CdI2, nanosheet | HSE06@PBE | calculated smallest direct gap: 3.543 eV
BiSbTe3, sheet, two layers, parallel, Te over Sb | PBE+D3(BJ) | calculated smallest direct gap: 0.601 eV
Bi2Te2S, nanosheet, bilayer, one layer rotated by 180°, Te directly above S | LDA | calculated smallest direct gap: 0.710 eV
Y2Te2Se, sheet, two layers, turned 180°, Te over Te | revPBE+D3(BJ)-ATM | calculated smallest direct gap: 1.285 eV